compound	symmetry	system	method	d$_{NN}$(I–Al) at q = +2 [Å]	off-center displacement of I (charge state +2) [Å]	d$_{NN}$(I–Al) at q = +1 [Å]	off-center displacement of I (charge state +1) [Å]	d$_{NN}$(I–Al) at q = 0 [Å]	off-center displacement of I (charge state 0) [Å]
zinc-blende AlP	No. 216	I incorporated on the P sublattice (I$_{P}$)	DD-RSH-CAM	2.76	0.02	2.75	0.14	2.73	0.15